Simulation summary

crystal; system; theory; Co-F internuclear distance [Å]; Co-Cl internuclear distance [Å]; distance between the closest pair of cobalt and nitrogen atoms [Å]
gaseous CoFCl(tmeda)⁻; triplet, in loosely held pieces, anion of: chlorofluoro(tetramethylethylenediamine)cobalt; ωB97X-D3(BJ); 1.832; 2.170; 4.367